First-principles data

Task: estimate the r2SCAN+rVV10 result for the wurtzite polymorph of Zn0.67Mg0.33O with S substituting for 2.08 of every 100 anions (zero stress, one Zn32Mg16O47S special quasirandom structure (SQS), single-domain).
Answer: clamped-ion e33 -0.48 C m⁻², relaxed-ion minus clamped-ion piezoelectric constant e33 1.94 C m⁻² and unrelaxed-ion elastic constant C33 290 GPa

Q: What does r2SCAN+rVV10 give for wurtzite AlN with B on 12.5% of the cation sites and Gd on 12.5% of the cation sites (stress-free, one quasi-random Al36B6Gd6N48 cell, single domain)?
A: The clamped-ion e33 is -0.55 C m⁻², the relaxed-ion minus clamped-ion piezoelectric constant e33 is 2.11 C m⁻² and the unrelaxed-ion elastic constant C33 is 440 GPa.

Task: estimate the r2SCAN+rVV10 result for Hf0.75Zr0.25O2:Sr (Pca2₁, 3.12% cation-site substitution, 1.56% of O sites vacant for charge balance) (fully relaxed, one Hf23Zr8SrO63 special quasirandom structure (SQS), single-domain, x_1 along the long axis and x_3 along P, with P referenced to fluorite).
Answer: clamped-ion e33 0.58 C m⁻², relaxed-ion minus clamped-ion piezoelectric constant e33 -2.05 C m⁻² and unrelaxed-ion elastic constant C33 433 GPa

Task: estimate the r2SCAN+rVV10 result for wurtzite AlN with zirconium substituted on 6.25% of cation sites and a compensating cation-vacancy concentration of 2.08% of cation sites ((0001)-oriented film at -1% biaxial strain, single Al44Zr3N48 special quasirandom structure, monodomain).
Answer: clamped-ion e33 -0.48 C m⁻², relaxed-ion minus clamped-ion piezoelectric constant e33 2.48 C m⁻² and unrelaxed-ion elastic constant C33 463 GPa

Q: What does r2SCAN+rVV10 give for wurtzite AlN with Mg on 8.33% of the cation sites and Si on 8.33% of the cation sites ((0001) film at -1% biaxial strain, one quasi-random Al40Mg4Si4N48 cell, single domain)?
A: The clamped-ion e33 is -0.46 C m⁻², the relaxed-ion minus clamped-ion piezoelectric constant e33 is 1.77 C m⁻² and the unrelaxed-ion elastic constant C33 is 491 GPa.

Q: What does r2SCAN+rVV10 give for wurtzite-type GaN with magnesium substituted on 4.17% and germanium on 4.17% of the cation sites (zero stress, one Ga44Mg2Ge2N48 special quasirandom structure (SQS), single-domain)?
A: The clamped-ion e33 is -0.84 C m⁻², the relaxed-ion minus clamped-ion piezoelectric constant e33 is 1.65 C m⁻² and the unrelaxed-ion elastic constant C33 is 459 GPa.

Task: estimate the r2SCAN+rVV10 result for HfO2 in space group Pca2₁ (No. 29) (film orientation (001), biaxial strain -2%, domain state: single, tensor axes: 1 = long axis, 3 = P direction from the fluorite reference).
Answer: clamped-ion e33 0.67 C m⁻², relaxed-ion minus clamped-ion piezoelectric constant e33 -1.49 C m⁻² and unrelaxed-ion elastic constant C33 472 GPa

Q: What does r2SCAN+rVV10 give for wurtzite-type AlN with zinc substituted on 8.33% and hafnium on 8.33% of the cation sites ((0001)-oriented film at +2% biaxial strain, single Al40Zn4Hf4N48 special quasirandom structure, monodomain)?
A: The clamped-ion e33 is -0.40 C m⁻², the relaxed-ion minus clamped-ion piezoelectric constant e33 is 2.62 C m⁻² and the unrelaxed-ion elastic constant C33 is 408 GPa.

Task: estimate the r2SCAN+rVV10 result for wurtzite-type AlN with zinc substituted on 16.7% and titanium on 16.7% of the cation sites ((0001)-oriented film at -2% biaxial strain, single Al32Zn8Ti8N48 special quasirandom structure, monodomain).
Answer: clamped-ion e33 -0.82 C m⁻², relaxed-ion minus clamped-ion piezoelectric constant e33 1.92 C m⁻² and unrelaxed-ion elastic constant C33 460 GPa

Q: What does r2SCAN+rVV10 give for HfO2:Nd (Pca2₁, 6.25% cation-site substitution, 1.56% of O sites vacant for charge balance) (fully relaxed, one Hf30Nd2O63 special quasirandom structure (SQS), single-domain, x_1 along the long axis and x_3 along P, with P referenced to fluorite)?
A: The clamped-ion e33 is 0.58 C m⁻², the relaxed-ion minus clamped-ion piezoelectric constant e33 is -2.07 C m⁻² and the unrelaxed-ion elastic constant C33 is 439 GPa.

Task: estimate the r2SCAN+rVV10 result for Hf0.5Zr0.5O2:Be (Pca2₁, 3.12% cation-site substitution, 1.56% of O sites vacant for charge balance) (fully relaxed, one Zr16Hf15BeO63 special quasirandom structure (SQS), single-domain, x_1 along the long axis and x_3 along P, with P referenced to fluorite).
Answer: clamped-ion e33 0.59 C m⁻², relaxed-ion minus clamped-ion piezoelectric constant e33 -1.96 C m⁻² and unrelaxed-ion elastic constant C33 430 GPa

Q: What does r2SCAN+rVV10 give for the wurtzite polymorph of GaN with As substituting for 8.33 of every 100 anions (no external stress, supercell composition Ga48N44As4, one polar domain)?
A: The clamped-ion e33 is -0.84 C m⁻², the relaxed-ion minus clamped-ion piezoelectric constant e33 is 1.60 C m⁻² and the unrelaxed-ion elastic constant C33 is 427 GPa.

Q: What does r2SCAN+rVV10 give for HfO2:Ba (Pca2₁, 3.12% cation-site substitution, 1.56% of O sites vacant for charge balance) ((111) thin film under +3% epitaxial strain, equal biaxial, one Hf31BaO63 SQS supercell, single-domain, Cartesian 1 along the longest lattice vector of the polar cell, 3 along +P with fluorite as the zero of polarization) (remark: functionals disagree widely)?
A: The clamped-ion e33 is 0.55 C m⁻² and the relaxed-ion minus clamped-ion piezoelectric constant e33 is -2.83 C m⁻².

Q: What does r2SCAN+rVV10 give for ZrO2:Ga (Pca2₁, 6.25% cation-site substitution, 1.56% of O sites vacant for charge balance) ((111) thin film under -1% epitaxial strain, equal biaxial, one Zr30Ga2O63 SQS supercell, single-domain, Cartesian 1 along the longest lattice vector of the polar cell, 3 along +P with fluorite as the zero of polarization) (remark: the polar phase is strongly distorted; functionals disagree widely)?
A: The clamped-ion e33 is 0.53 C m⁻² and the relaxed-ion minus clamped-ion piezoelectric constant e33 is -2.21 C m⁻².

Task: estimate the r2SCAN+rVV10 result for wurtzite GaN with Zn on 12.5% of the cation sites and Zr on 12.5% of the cation sites (stress-free, one quasi-random Ga36Zn6Zr6N48 cell, single domain).
Answer: clamped-ion e33 -0.91 C m⁻², relaxed-ion minus clamped-ion piezoelectric constant e33 2.59 C m⁻² and unrelaxed-ion elastic constant C33 408 GPa

Task: estimate the r2SCAN+rVV10 result for w-AlN:Sc with Sc at 25% of cation sites ((0001)-oriented film at -2% biaxial strain, single Al36Sc12N48 special quasirandom structure, monodomain).
Answer: clamped-ion e33 -0.63 C m⁻², relaxed-ion minus clamped-ion piezoelectric constant e33 2.29 C m⁻² and unrelaxed-ion elastic constant C33 422 GPa

Task: estimate the r2SCAN+rVV10 result for Hf0.5Zr0.5O2:Gd (Pca2₁, 12.5% cation-site substitution, 3.12% of O sites vacant for charge balance) (fully relaxed, one Hf14Zr14Gd4O62 special quasirandom structure (SQS), single-domain, x_1 along the long axis and x_3 along P, with P referenced to fluorite).
Answer: clamped-ion e33 0.51 C m⁻², relaxed-ion minus clamped-ion piezoelectric constant e33 -1.34 C m⁻² and unrelaxed-ion elastic constant C33 419 GPa

Q: What does r2SCAN+rVV10 give for wurtzite-type AlN with calcium substituted on 8.33% and zirconium on 8.33% of the cation sites ((0001)-oriented film at -3% biaxial strain, single Al40Ca4Zr4N48 special quasirandom structure, monodomain)?
A: The clamped-ion e33 is -0.64 C m⁻², the relaxed-ion minus clamped-ion piezoelectric constant e33 is 1.70 C m⁻² and the unrelaxed-ion elastic constant C33 is 468 GPa.

Q: What does r2SCAN+rVV10 give for polar orthorhombic (Pca21) HfO2 with Ti on 6.25% of the cation sites ((001) film at 0% biaxial strain, one quasi-random Hf30Ti2O64 cell, single domain, axis 1 the long one and 3 along the polarization as counted from fluorite)?
A: The clamped-ion e33 is 0.64 C m⁻², the relaxed-ion minus clamped-ion piezoelectric constant e33 is -2.21 C m⁻² and the unrelaxed-ion elastic constant C33 is 456 GPa.

Q: What does r2SCAN+rVV10 give for polar orthorhombic HfO2 (space group Pca2_1) with 3.12% of the cations replaced by Gd and 3.12% by Ta (fully relaxed, one Hf30GdTaO64 special quasirandom structure (SQS), single-domain, x_1 along the long axis and x_3 along P, with P referenced to fluorite)?
A: The clamped-ion e33 is 0.62 C m⁻², the relaxed-ion minus clamped-ion piezoelectric constant e33 is -2.07 C m⁻² and the unrelaxed-ion elastic constant C33 is 452 GPa.

Task: estimate the r2SCAN+rVV10 result for ZrO2 in space group Pca2₁ (No. 29) (film orientation (101), biaxial strain -2%, domain state: single, tensor axes: 1 = long axis, 3 = P direction from the fluorite reference).
Answer: clamped-ion e33 0.66 C m⁻², relaxed-ion minus clamped-ion piezoelectric constant e33 -2.68 C m⁻² and unrelaxed-ion elastic constant C33 434 GPa

Task: estimate the r2SCAN+rVV10 result for o-ZrO2:Ce (Pca2₁, 6.25% of cations) with the dopants filling successive neighbouring cation planes stacked along [010] (stress-free Zr30Ce2O64 cell, monodomain, 1 = long axis, 3 = polarization direction with fluorite as the nonpolar reference).
Answer: clamped-ion e33 0.66 C m⁻², relaxed-ion minus clamped-ion piezoelectric constant e33 -2.54 C m⁻² and unrelaxed-ion elastic constant C33 415 GPa

Q: What does r2SCAN+rVV10 give for polar orthorhombic (Pca21) ZrO2 with La on 6.25% of the cation sites and Nb on 6.25% of the cation sites ((001) film at 0% biaxial strain, one quasi-random Zr28La2Nb2O64 cell, single domain, axis 1 the long one and 3 along the polarization as counted from fluorite)?
A: The clamped-ion e33 is 0.66 C m⁻², the relaxed-ion minus clamped-ion piezoelectric constant e33 is -2.64 C m⁻² and the unrelaxed-ion elastic constant C33 is 416 GPa.

Task: estimate the r2SCAN+rVV10 result for ZrO2 in the polar orthorhombic Pca2_1 structure with Al replacing 12.5% and Ti replacing 6.25% of the cations, charge-balanced by vacancies on 3.12% of the O sites (fully relaxed, one Zr26Al4Ti2O62 special quasirandom structure (SQS), single-domain, x_1 along the long axis and x_3 along P, with P referenced to fluorite).
Answer: clamped-ion e33 0.46 C m⁻², relaxed-ion minus clamped-ion piezoelectric constant e33 -2.31 C m⁻² and unrelaxed-ion elastic constant C33 415 GPa

Task: estimate the r2SCAN+rVV10 result for wurtzite Al0.75Sc0.25N with B on 2.08% of the cation sites (stress-free, one quasi-random Al35Sc12BN48 cell, single domain).
Answer: clamped-ion e33 -0.50 C m⁻², relaxed-ion minus clamped-ion piezoelectric constant e33 2.77 C m⁻² and unrelaxed-ion elastic constant C33 391 GPa

Task: estimate the r2SCAN+rVV10 result for ZrO2:Ba (Pca2₁, 6.25% cation-site substitution, 3.12% of O sites vacant for charge balance) ((001) thin film under +2% epitaxial strain, equal biaxial, one Zr30Ba2O62 SQS supercell, single-domain, Cartesian 1 along the longest lattice vector of the polar cell, 3 along +P with fluorite as the zero of polarization).
Answer: clamped-ion e33 0.53 C m⁻², relaxed-ion minus clamped-ion piezoelectric constant e33 -2.93 C m⁻² and unrelaxed-ion elastic constant C33 379 GPa

Q: What does r2SCAN+rVV10 give for w-Ga0.75Sc0.25N:Al with Al at 16.7% of cation sites (zero stress, one Ga28Sc12Al8N48 special quasirandom structure (SQS), single-domain)?
A: The clamped-ion e33 is -0.81 C m⁻², the relaxed-ion minus clamped-ion piezoelectric constant e33 is 2.48 C m⁻² and the unrelaxed-ion elastic constant C33 is 385 GPa.

Task: estimate the r2SCAN+rVV10 result for w-Al0.75Sc0.25N:Y with Y at 16.7% of cation sites ((0001)-oriented film at +1% biaxial strain, single Al28Sc12Y8N48 special quasirandom structure, monodomain).
Answer: clamped-ion e33 -0.43 C m⁻², relaxed-ion minus clamped-ion piezoelectric constant e33 3.24 C m⁻² and unrelaxed-ion elastic constant C33 330 GPa

Q: What does r2SCAN+rVV10 give for wurtzite AlN with Sc on 41.7% of the cation sites ((0001) film at +2% biaxial strain, one quasi-random Al28Sc20N48 cell, single domain) (remark: functionals disagree widely)?
A: The clamped-ion e33 is -0.30 C m⁻² and the relaxed-ion minus clamped-ion piezoelectric constant e33 is 4.23 C m⁻².

Task: estimate the r2SCAN+rVV10 result for polar orthorhombic Hf0.5Zr0.5O2 (space group Pca2_1) with 12.5% of the cations replaced by Y and 12.5% by Ta (fully relaxed, one Hf12Zr12Y4Ta4O64 special quasirandom structure (SQS), single-domain, x_1 along the long axis and x_3 along P, with P referenced to fluorite).
Answer: clamped-ion e33 0.63 C m⁻², relaxed-ion minus clamped-ion piezoelectric constant e33 -2.32 C m⁻² and unrelaxed-ion elastic constant C33 434 GPa

Task: estimate the r2SCAN+rVV10 result for hexagonal wurtzite Al0.67Sc0.33N with a cation-site Si fraction of 4.17% and an anion-site C fraction of 4.17% (zero stress, one Al30Sc16Si2C2N46 special quasirandom structure (SQS), single-domain).
Answer: clamped-ion e33 -0.51 C m⁻², relaxed-ion minus clamped-ion piezoelectric constant e33 3.00 C m⁻² and unrelaxed-ion elastic constant C33 369 GPa

Task: estimate the r2SCAN+rVV10 result for w-Al0.67Sc0.33N:Y with Y at 16.7% of cation sites ((0001)-oriented film at +3% biaxial strain, single Al24Sc16Y8N48 special quasirandom structure, monodomain).
Answer: clamped-ion e33 -0.22 C m⁻², relaxed-ion minus clamped-ion piezoelectric constant e33 4.17 C m⁻² and unrelaxed-ion elastic constant C33 312 GPa